compound & system & theory & remark & result \\
\hline
the reaction Ir(CH2CHCH2)3* → Ir(CH2CHCH2)2(CH2CHCH)* + H* on Ir(111) precovered with 3.7 NH per nm² & 1.61 nm² cell & harmonic transition-state theory on optB88-vdW//rev-vdW-DF2 & the same calculation in rev-vdW-DF2 missed its lab check on clean surfaces' barriers; the layer rearranges into a lower form than its reference; counts from the reactant's rearranged layer; the top may be too high, as its layer is in a higher form than the reactant's; the search may have missed a lower arrangement of the layer; the barrier may be far too high, as the top wasn't joined to the reactant; the barrier may be too low, as DFT didn't follow the whole path; no saddle, as the path falls straight to the products; may be too fast, as any rise to the separated fragments isn't counted & log10 of the forward rate constant in s⁻¹ at 200 °C 5.2; log10 of the forward rate constant in s⁻¹ at 300 °C 6.6; log10 of the forward rate constant in s⁻¹ at 400 °C 7.5 \\
RuO$_{4}$(ads) → RuO$_{3}$(ads) + O(ads) on Ru(10$\bar{1}$5) at a H precoverage of 14.8 nm⁻² & surface cell area 1.35 nm² & harmonic transition-state theory on rev-vdW-DF2 & this method missed its lab check on clean surfaces' barriers; the layer rearranges into a higher form than its reference, and a lower one may exist; the layer has a lower arrangement that the search missed; may be too fast, as any rise to the separated fragments isn't counted; further bonds break past the saddle & log10 of the forward rate constant in s⁻¹ at 200 °C 9.2; log10 of the forward rate constant in s⁻¹ at 300 °C 9.8; log10 of the forward rate constant in s⁻¹ at 400 °C 10.2 \\
the reaction Rh(acac)(CO)2* → Rh(CO)2* + acac* on Rh(211) precovered with 5.6 CH3 per nm² & 1.78 nm² cell, acac: acetylacetonate & harmonic transition-state theory on optB88-vdW//rev-vdW-DF2 & the same calculation in rev-vdW-DF2 missed its lab check on clean surfaces' barriers; may be too fast, as any rise to the separated fragments isn't counted & log10 of the forward rate constant in s⁻¹ at 200 °C 9.7; log10 of the forward rate constant in s⁻¹ at 300 °C 10.2; log10 of the forward rate constant in s⁻¹ at 400 °C 10.5; log10 of the reactive uptake coefficient at 300 °C, excluding site blocking by the layer 0.0 \\
the reaction CH3CH2OH* + Br* → CH3CH2O* + HBr* on Mo(110) precovered with 5.3 Br per nm² & 1.12 nm² cell & harmonic transition-state theory on optB88-vdW//rev-vdW-DF2 & the same calculation in rev-vdW-DF2 missed its lab check on clean surfaces' barriers; the layer rearranges into a higher form than its reference, and a lower one may exist & log10 of the site-normalized forward rate constant in s⁻¹ at unit coverages, 200 °C 1.9; log10 of the site-normalized forward rate constant in s⁻¹ at unit coverages, 300 °C 3.6; log10 of the site-normalized forward rate constant in s⁻¹ at unit coverages, 400 °C 4.9; log10 k$_{b}$ (s⁻¹ per site, unit coverages) at 300 °C 10.3 \\